Computed values

1. TlCuAmSe3 (Cmcm): r²SCAN+rVV10 Am 5f orbital occupancy per atom 6.4, centre of gravity of the occupied Am 5f states with respect to the Fermi energy -0.95 eV, Se 4p orbital occupancy per atom 4.4, centre of gravity of the occupied Se 4p states with respect to the Fermi energy -2.49 eV
2. Co2 F8 In1 Na1 (Cmmm): r²SCAN+U calculated smallest direct gap 3.29 eV
3. Au2 Cu1 In1 Te4 (I-42m): r²SCAN+rVV10 ratio of absorption cross-section to particle volume for a small sphere suspended in water at wavelengths of 400 to 700 nm 13 μm²/μm³, ratio of absorption cross-section to particle volume for a small sphere suspended in water at wavelengths of 700 to 1350 nm 20 μm²/μm³
4. Hf1 Si2 Y2 (P4/mbm): r2SCAN meta-GGA L* 73, a* coordinate in CIELAB color space -4, CIELAB b* 2, metric chroma C*_ab 4
5. Cu4 Mg5 Rh1 (P4/mmm): r2SCAN meta-GGA interband imaginary permittivity ε″ at 3 eV 5.6, interband imaginary permittivity ε″ at 5 eV 3.5
6. Cu1 Ta1 Zn2 (P4mm): r2SCAN meta-GGA ε_1 at 633 nm 3.1, imaginary part of the dielectric function at 633 nm 13
7. NaBrO4·H2O (C2/c): r2SCAN meta-GGA stiffness coefficient c11 22.6 GPa, stiffness coefficient c12 13.7 GPa, stiffness coefficient c13 11.0 GPa, stiffness coefficient c22 33.6 GPa, stiffness coefficient c23 13.8 GPa, stiffness coefficient c33 28.1 GPa
8. Br2 Cl4 K2 S1 (I4/m): r²SCAN+rVV10 mean atomic volume 26.4 Å^3/atom
9. Au1 Mg2 Sn1 (P4/mmm): r2SCAN meta-GGA interband imaginary permittivity ε″ at 3 eV 6.9, interband imaginary permittivity ε″ at 5 eV 3.3
10. Ba2 Rh3 Sn1 (R-3m): r2SCAN meta-GGA shear elastic modulus 34.3 GPa, Young's modulus 91.0 GPa, lateral contraction ratio ν 0.33, density 8.80 g/cm3, bulk modulus B 85.4 GPa, A^U 0.53
11. Cu2 Hg1 Se2 Sn1 Te2 (Fmm2): r²SCAN+rVV10 stiffness coefficient c11 91.5 GPa, stiffness coefficient c12 31.2 GPa, stiffness coefficient c13 47.7 GPa, stiffness coefficient c22 87.2 GPa, stiffness coefficient c23 49.2 GPa, stiffness coefficient c33 72.8 GPa
12. SrGeRuO5 (C2/c): HSE06 hybrid DFT calculated E_g 2.00 eV